{"formula": "tetragonal Mo2Ni", "sg": "I4/mcm", "xc": "PET-OMat-S (machine-learned potential)", "frequency of the lowest Γ-point optical mode (negative values denote imaginary frequencies) [cm^-1]": 136.4}